Calculated properties

low-density amorphous InGaZnO4 (5.24 g/cm³), O atom (bonded to 1 In, 1 Ga and 1 Zn; 2.89 Å from the defect) at interstitial H (charge -1; as H on metal; nearest metals Zn at 1.6 Å, Zn at 1.7 Å, Ga at 3.0 Å, In at 3.1 Å and Zn at 3.1 Å)
functional: HSE06 on r2SCAN geometries
remark: such values missed their lab check; a learned potential made the glass; usually not the lowest form at this charge; includes a lasting rearrangement of the glass
¹⁷O quadrupolar coupling constant C_Q: 5.21 MHz